Calculated properties

At the r²SCAN+DMFT at 600 K with a fixed double counting, paramagnetic level, Co$_{2}$Sn$_{5}$ [C2/c, monoclinic] shows a PM-state E$_{gap}$ (DMFT) of 0.0 eV, a DFT+DMFT mass enhancement factor of 1.23, a DMFT Sommerfeld coefficient C$_{el}$/T per formula unit of 10.5 mJ/(mol K²), a largest unscreened (instantaneous) local moment along one axis within DMFT of 1.37 μ_B and a largest persistent on-site moment along one axis in the paramagnetic DMFT solution of 0.13 μ_B. According to PBEsol+DMFT at 600 K, paramagnetic, K$_{4}$CaRhNb$_{4}$O$_{15}$ [P4/m, tetragonal] (double counting: following, bands: pbesol, kelvin: 600) has a PM-state E$_{gap}$ (DMFT) of 0.0 eV, a DFT+DMFT mass enhancement factor of 1.32, a DMFT Sommerfeld coefficient C$_{el}$/T per formula unit of 8.9 mJ/(mol K²), a largest persistent on-site moment along one axis in the paramagnetic DMFT solution of 0.30 μ_B and a largest unscreened (instantaneous) local moment along one axis within DMFT of 1.35 μ_B.